DFT results

| Formula | Symmetry | Functional | Result | measured |
|---|---|---|---|---|
| Cs2Co3Cl8 | Cmmm | r2SCAN+U+rVV10 | ρ_calc 3.95 g/cc; energy above the lowest-energy combination of other phases 60 meV/atom | - |
| YHg₃ | P6₃/mmc, #194 | PBE | ρ_calc 11.92 g/cc; energy above the lowest-energy combination of other phases -52 meV/atom; atomisation energy per atom 1.56 eV/atom; DOS at EF 0.52 per eV per atom | - |
| NiAs-type CoSe | P63/mmc | r²SCAN | ρ_calc 7.32 g/cc; atomisation energy per atom 3.85 eV/atom; DOS at EF 0.505 per eV per atom | density = 7.647 g/cm³ (B8), cohesive energy = 721 kJ/mol (heats of formation) |
| CaIr₂B | P6₂22, #180 | PBE | ρ_calc 11.37 g/cc; energy above the lowest-energy combination of other phases 270 meV/atom; atomisation energy per atom 6.04 eV/atom; DOS at EF 0.91 per eV per atom | - |
| K3Fe3Cl13 | P2 | r2SCAN+rVV10 | ρ_calc 2.35 g/cc; energy above the lowest-energy combination of other phases 56 meV/atom; atomisation energy per atom 3.28 eV/atom | - |
| Cs₁₂Fe₂Mo₄O₂₁ | P1, #1 | r2SCAN+U | ρ_calc 4.01 g/cc; energy above the lowest-energy combination of other phases 59 meV/atom | - |
| BeO | Fm-3m | r²SCAN | ρ_calc 3.50 g/cc; atomisation energy per atom 5.79 eV/atom | BeO (P63mc): cohesive energy = 283 kcal/mol (four-coordinate structure); BeO (wurtzite, P63mc): density = 3.025 g/cm³ (single crystal) |
| Cs5V2Cl9 | F222 | r2SCAN+rVV10 | ρ_calc 3.52 g/cc; energy above the lowest-energy combination of other phases 65 meV/atom; atomisation energy per atom 3.72 eV/atom | - |